DFT results

Crystal; Space group; System; Functional; Result
Y3NiIr; C2/m; -; r²SCAN; calculated electronic band gap 0.00 eV
Ti6MnBi2; P-62m; -; r²SCAN; "Bader volume averaged over Ti sites 13.5 Å^3; Bader volume averaged over Mn sites 23.2 Å^3; Bader volume averaged over Bi sites 31.8 Å^3"
Ti4Cr4Si7; I4/mmm; -; r²SCAN; "⟨q_Bader⟩(Ti) 1.33 e; ⟨q_Bader⟩(Cr) 0.36 e; ⟨q_Bader⟩(Si) -0.96 e"
LaIrSi2; R-3m; 193Ir Mössbauer spectrum; r²SCAN; isomeric shift of iridium referred to Ir metal 0.46 mm/s